HSE06 hybrid DFT gives a vacant O site neighboring substitutional Al on the Zr site (Va_O–Al_Zr) in monoclinic ZrO₂ [P2₁/c] (lowest-energy configuration for each charge state) (remark: not checked against measurements) a relaxation volume for q = -1, EF at the VBM of -4.8 Å^3, a ΔV_rel (q = -1, EF = EC) of -4.2 Å^3, a ∂E^f/∂ε_biax, (001) plane, tensile ε > 0, q = -1, EF = VBM of 103 meV/% and a strain sensitivity of the charged-state formation energy at the VBM, q = -1, uniaxial tensile stress along [100], signed per unit tensile strain of -15 meV/%.
a collision-limit estimate on r²SCAN-D4//PBE0-D3(BJ) predicts that the gas-phase reaction Ni(PF3)4 → Ni(PF3)3 + PF3 (remark: not checked against measurements) has a log10 k∞ (s⁻¹), upper bound, 200 °C of 2.2, a log10 k∞ (s⁻¹), upper bound, 300 °C of 5.5 and a log10 k∞ (s⁻¹), upper bound, 400 °C of 7.9.
PBEsol on rescaled r²SCAN geometries gives a free-standing (110) slab, 1.17 nm thick, of Ta [Im3̄m] (5 atomic layers thick, top surface covered by an ordered nitrogen overlayer at 6.5 atoms nm⁻², T = 300 K, current ∥ [001]) (remark: not checked against measurements) a ballistic conductance per unit width for a Fermi level shift of -0.2 eV of 22.5 G₀/nm, a ballistic conductance per unit width for a Fermi level shift of -0.1 eV of 22.2 G₀/nm, a ballistic conductance per unit width for a Fermi level shift of +0.1 eV of 19.6 G₀/nm and a ballistic conductance per unit width for a Fermi level shift of +0.2 eV of 19.1 G₀/nm.
r2SCAN meta-GGA predicts that a Ga atom (bonded to 4 O at 1.81 to 1.88 Å) in amorphous oxide with a metal composition of In:Ga:Zn = 2:1:1 (quenched, defect-free, sample ID 6) (remark: such values missed their lab check; a learned potential made the glass) has a ⁷¹Ga QCC (C_Q) of 11.7 MHz and an asymmetry ηQ of the quadrupole coupling tensor of 0.40.
r2SCAN meta-GGA predicts that amorphous indium gallium zinc oxide (In:Ga:Zn = 2:1:2 in atomic ratio) with interstitial hydrogen (structure 4, 161 atoms per cell, EF = EC, μ = ½E(H₂)) (remark: a learned potential made the glass; the activation energy is too high, to judge by measurements; corrected for the glass's own relaxation) has an E_f + Em (lowest formation energy, long-range migration barrier), q = +1 of -0.28 eV.
r²SCAN on r²SCAN+rVV10 geometries predicts that the reaction Si-CH3 + HBr → Si-Br + CH4 of one molecule with one Si-CH3 bond in methylated silica glass (SiCOH) with three Si atoms for every two methyl groups (simulation cell Si₂₇C₁₈O₄₅H₅₄) (attack at the Si of one SiO3C1 unit, 1.85 Å bond picked for low saddle-point energy, leaving C attached to 3 H and 1 Si at 110°, 111° and 112° to this bond) (remark: not checked against measurements; the glass is a bond-switching model) has a reactant complex energy with respect to the isolated molecule and the empty glass of -0.08 eV.
r²SCAN+rVV10 predicts that a surface Al atom (bonded to 6 Al, and to C of the adsorbate; 0.3 Å above the adsorbate-free surface's top heavy atom) beside intact adsorbed acetylacetone (enol) on adsorbate-free Al(111) (adsorbate coverage of 0.91 per nm²) has a shortest Al–Al bond length of 2.78 angstrom, a d_max(Al–Al) of 2.92 angstrom and a d(Al–C_ads) of 2.11 angstrom.
r2SCAN meta-GGA predicts that one H atom captured by the Ti monovacancy in TiAl₃ [I4/mmm] (H with 1 Ti and 3 Al neighbors) has a QTAIM atomic charge q(H) of -1.11 e and a H Bader volume of 8.7 Å^3.
r2SCAN meta-GGA predicts that a Zn atom (bonded to 5 O; 3.76 Å from the defect) at an O vacancy (charge 0; the missing O was bonded to 2 In and 1 Zn; nearest metals In at 1.6 Å, In at 1.7 Å, Zn at 2.2 Å, Ga at 3.2 Å and Zn at 3.3 Å) in amorphous InGaZnO4 of low density (5.24 g/cm³) (remark: not checked against measurements; a learned potential made the glass; with the core hole its sign may differ) has an initial-state Zn 1s binding energy relative to the average for zinc in the defect-free film of 0.04 eV and an initial-state zinc 1s core-electron binding energy minus that of the same atom without the defect of -0.09 eV.
HSE06 on r²SCAN geometries gives an O atom (bonded to 2 In, 1 Ga and 1 Zn; 2.97 Å from the defect) at an O vacancy holding two H (charge +2; as one H on metal and a hydroxyl; the missing O was bonded to 1 In and 3 Zn; nearest metals Zn at 1.8 Å, In at 2.0 Å, Zn at 2.4 Å, Zn at 2.4 Å and In at 3.6 Å) in amorphous oxide with a metal composition of In:Ga:Zn = 5:1:6 (remark: such values missed their lab check; a learned potential made the glass; includes a lasting rearrangement of the glass) a ¹⁷O C_Q of -1.84 MHz.
B2GP-PLYP-D3(BJ)//ωB97X-D3(BJ) gives the unimolecular decomposition of IrCl(NH₂)(g) to Ir(NH₂)(g) and Cl(g) (remark: not checked against measurements; a ground state's spin is unsure; spin-contaminated) a bond cleavage energy at 0 K of 3.78 eV.
ωB97M-V//r²SCAN+rVV10 predicts that SiCl4 adsorbed on GaN(0001), with three F for every four top Ga atoms (coverage 0.95 per nm², reacted: split into SiCl3 (on F) and Cl (on Ga), 1 Si-Cl bond opened) (remark: not checked against measurements; the slab has an unscreened polarization field; other products may be lower) has a reactive adsorption energy from the gas (negative if exothermic) of -1.85 eV.